Calculated properties

r2SCAN predicts that substitutional lead on the indium site in rhombohedral BaCa2Mg2In2 (space group R-3m) (1-in-8 replacement) has a lattice constant a of 5.134 Å, a lattice constant c of 30.35 Å, a mean distance from the doped site to its 3 nearest neighbours of 3.018 Å and a change in volume per atom of -0.501 %.